{"formula": "Σ29 (423)[11-2] symmetric tilt grain boundary in bcc W", "xc": "r2SCAN", "smallest distance between two W atoms [Å]": 2.46}